{"compound": "amorphous In-Ga oxide (In:Ga = 1:5)", "system": "O atom (bonded to 1 In and 2 Ga; 3.60 Å from the defect) at interstitial H (charge -1; as a hydroxyl; nearest metals Ga at 2.6 Å, In at 2.7 Å, Ga at 2.8 Å, Ga at 3.1 Å and Ga at 3.2 Å)", "method": "DFT-r2SCAN", "remark": "such values missed their lab check; a learned potential made the glass; metals trap two of the electrons, and in HSE06 such forms are almost never as stable as charge +1; includes a lasting rearrangement of the glass", "C_Q(¹⁷O) [MHz]": 4.55, "quadrupolar asymmetry": 0.28}
{"compound": "amorphous In-Ga-Zn-O (In:Ga:Zn = 2:1:2)", "system": "O atom (bonded to 1 In, 1 Ga and 1 Zn; 3.33 Å from the defect) at interstitial H (charge -1; as H on metal; nearest metals Zn at 1.6 Å, Ga at 1.8 Å, In at 2.8 Å, In at 3.1 Å and In at 3.3 Å)", "method": "DFT-r2SCAN", "remark": "such values missed their lab check; a learned potential made the glass; usually not the lowest form at this charge", "C_Q(¹⁷O) [MHz]": 5.54, "quadrupolar asymmetry": 0.52}
{"compound": "amorphous InZnO_x (In/Zn = 2/1)", "system": "O atom (bonded to 2 In and 2 Zn; 2.79 Å from the defect) at an O vacancy holding one H (charge +1; as H on metal; the missing O was bonded to 3 In and 1 Zn; nearest metals In at 1.9 Å, In at 2.3 Å, In at 2.3 Å, Zn at 2.7 Å and In at 3.3 Å)", "method": "LAK on r2SCAN geometries", "remark": "such values missed their lab check; a learned potential made the glass", "C_Q(¹⁷O) [MHz]": 1.73}
{"compound": "amorphous GaZnO_x (Ga/Zn = 1/1)", "system": "O atom (bonded to 2 Ga and 1 Zn; 3.36 Å from the defect) at interstitial H (charge +1; as a hydroxyl; nearest metals Zn at 2.3 Å, Ga at 2.3 Å, Zn at 2.4 Å, Ga at 2.6 Å and Ga at 2.6 Å)", "method": "DFT-r2SCAN", "remark": "such values missed their lab check; a learned potential made the glass", "C_Q(¹⁷O) [MHz]": 4.67, "quadrupolar asymmetry": 0.58}
{"compound": "a-InGaZnO4 model prepared by cooling at 270 K/ps", "system": "O atom (bonded to 2 In and 1 Zn; 2.78 Å from the defect) at two interstitial H from a split H2 (charge 0; as one H on metal and a hydroxyl; the metals nearest to either H are Zn at 1.7 Å, In at 2.1 Å, Zn at 2.5 Å, Zn at 2.5 Å and In at 2.7 Å)", "method": "HSE06 on r2SCAN geometries", "remark": "such values missed their lab check; a learned potential made the glass", "C_Q(¹⁷O) [MHz]": 4.98}
{"compound": "amorphous GaZnO_x (Ga/Zn = 1/2)", "system": "O atom (bonded to 1 Ga and 3 Zn at 1.85 to 2.10 Å) (the 3rd highest in coupling of 3 such), no defects, quench #7", "method": "HSE06 on r2SCAN geometries", "remark": "such values missed their lab check; a learned potential made the glass", "C_Q(¹⁷O) [MHz]": -3.63}
{"compound": "amorphous InZnO_x (In/Zn = 1/2)", "system": "O atom (bonded to 4 Zn; 3.10 Å from the defect) at interstitial H (charge -1; as a hydroxyl; nearest metals Zn at 2.3 Å, In at 2.4 Å, Zn at 2.5 Å, Zn at 2.6 Å and In at 3.1 Å)", "method": "LAK on r2SCAN geometries", "remark": "such values missed their lab check; a learned potential made the glass; it may ionize in a larger cell; metals trap two of the electrons, and in HSE06 such forms are almost never as stable as charge +1; includes a lasting rearrangement of the glass", "C_Q(¹⁷O) [MHz]": -2.56}
{"compound": "amorphous InGaO_x (In/Ga = 3/1)", "system": "O atom (bonded to 1 In and 2 Ga; 2.88 Å from the defect) at an O vacancy (charge +2; the missing O was bonded to 2 In and 1 Ga; nearest metals Ga at 2.3 Å, In at 2.5 Å, In at 2.5 Å, Ga at 2.6 Å and In at 2.9 Å)", "method": "HSE06 on r2SCAN geometries", "remark": "such values missed their lab check; a learned potential made the glass; the sign means little, as η is near 1", "C_Q(¹⁷O) [MHz]": 4.53}
{"compound": "amorphous GaZnO_x (Ga/Zn = 2/1)", "system": "O atom (bonded to 2 Ga and 1 Zn at 1.81 to 2.03 Å), no defects, quench #4", "method": "DFT-r2SCAN", "remark": "such values missed their lab check; a learned potential made the glass", "C_Q(¹⁷O) [MHz]": 4.94, "quadrupolar asymmetry": 0.63}
{"compound": "amorphous In-Ga oxide (In:Ga = 1:2)", "system": "O atom (bonded to 3 In; 3.55 Å from the defect) at an O vacancy holding two H (charge +2; as one H on metal and a hydroxyl; the missing O was bonded to 3 Ga; nearest metals Ga at 1.8 Å, Ga at 2.3 Å, Ga at 2.7 Å, Ga at 3.0 Å and Ga at 3.0 Å)", "method": "DFT-r2SCAN", "remark": "such values missed their lab check; a learned potential made the glass", "C_Q(¹⁷O) [MHz]": 5.70, "quadrupolar asymmetry": 0.59}
{"compound": "amorphous In-Ga-Zn-O (In:Ga:Zn = 1:3:2)", "system": "O atom (bonded to 2 In, 1 Ga and 1 Zn; 2.91 Å from the defect) at interstitial H (charge -1; as a hydroxyl; nearest metals Zn at 2.3 Å, Zn at 2.4 Å, Ga at 2.6 Å, In at 2.6 Å and In at 3.0 Å)", "method": "DFT-r2SCAN", "remark": "such values missed their lab check; a learned potential made the glass; metals trap two of the electrons, and in HSE06 such forms are almost never as stable as charge +1", "C_Q(¹⁷O) [MHz]": 2.54, "quadrupolar asymmetry": 0.68}
{"compound": "amorphous InGaO_x (In/Ga = 2/1)", "system": "O atom (bonded to 3 In and 1 Ga at 1.89 to 2.32 Å), no defects, quench #3", "method": "HSE06 on r2SCAN geometries", "remark": "such values missed their lab check; a learned potential made the glass", "C_Q(¹⁷O) [MHz]": 2.63}